{"formula": "a-InGaZnO₄ (cooling rate 270 K/ps)", "case": "Zn atom (bonded to 4 O; to 5 O without the defect; 2.36 Å from the defect) at an O vacancy (charge +2; the missing O was bonded to 2 In and 2 Zn; nearest metals In at 2.4 Å, Zn at 2.4 Å, In at 2.4 Å, Zn at 2.5 Å and Zn at 3.2 Å)", "xc": "LAK on r²SCAN geometries", "remark": "such values missed their lab check; a learned potential made the glass", "⁶⁷Zn NMR quadrupolar coupling parameter C_Q [MHz]": 20.6}